Calculated properties

We ran r2SCAN ΔSCF on r2SCAN+rVV10 geometries on a surface Ir atom (bonded to 9 Ir, and to O of the adsorbate; 1.2 Å below the adsorbate-free surface's top heavy atom) beside intact adsorbed acetone on 0.25 ML O(fcc)/Ir(111)-(2×2) (at a coverage of 0.98/nm²) and found that its core-level Ir 4f7/2 binding energy (from the Fermi level, calibrated to one measured line) is 60.52 eV, its core-level Ir 4f7/2 binding-energy shift (relative to the substrate's own line) is -0.29 eV, its initial-state part of the Ir 4f7/2 shift (relative to the substrate's own line) is -0.34 eV and its final-state (screening) part of the Ir 4f7/2 shift (relative to the substrate's own line) is 0.05 eV.